We ran BEEF-vdW on Ni2W (No. 191) and found that its DOS within ~0.2 eV of EF is 0.825 states/eV per atom, its mean Fermi speed is 4.095 10⁵ m/s, its G_VRH is 96.71 GPa, its Hill-averaged Young's modulus is 256.2 GPa, its elastic stiffness constant C11 is 401.3 GPa and its elastic stiffness constant C12 is 193.1 GPa. When an Al_{In} center (site 2 of 2) in ordered In0.75Ga0.25As (No. 25) (on 1 of 12 sublattice sites) is calculated with r2SCAN-L, the computed E_LUMO − E_HOMO is 0.181 eV. When a Fe_{Sn} center in SnTiSc2N (No. 123) (12.5% Fe-doped) is calculated with r2SCAN+rVV10 (remark: doubtful: the cells may be in different spin or electronic states, so their differences needn't come from the stated change), the DOS within ~0.4 eV of EF is 0.608 states/eV per atom. When the lanthanum vanadate(001) surface (No. 88) (film thickness 11.9 Å) is calculated with r²SCAN, the IP is 7.06 eV. We ran HSE06 on a Va_{Cd}⁰ center (site 2 of 4) in ZnCd4MgS6 (No. 6) (24-atom simulation cell) and found that its computed largest energy gap near the Fermi level is 1.829 eV, its computed E_LUMO − E_HOMO is 0.000 eV, its total spin magnetic moment of the cell is 2 μ_B and its max. atomic spin moment ms is 0.336 μ_B. When Sn2InMg7 (No. 139) is calculated with MS-PBEl, the DOS within ~0.4 eV of EF is 0.267 states/eV per atom. When a W_{Te}⁰ center (site 3 of 3) in Mo3WSe5Te3 (No. 6) (24-atom simulation cell) is calculated with rVV10 (remark: doubtful: the moment doesn't fit the electron count, so bands are partly filled on this k-mesh), the total spin magnetic moment of the cell is 0.612 μ_B and the max. atomic spin moment ms is 0.207 μ_B. We ran r²SCAN on a Se_{O} center (next to 2 Cu) in distrontium cuprate (No. 71) (on 1 of 15 sublattice sites) and found that its unit-cell edge length a is 3.651 Å, its unit-cell edge length b is 4.085 Å, its c is 12.61 Å, its average of the 2 shortest interatomic distances from the doping site is 2.332 Å and its lattice volume change on a per-atom basis is 7.921 %.